compound  symmetry  functional  average nearest-neighbor distance at the 4-coordinate V site [Å]
monoclinic Zr4VCrN6  C2/m  r²SCAN  1.923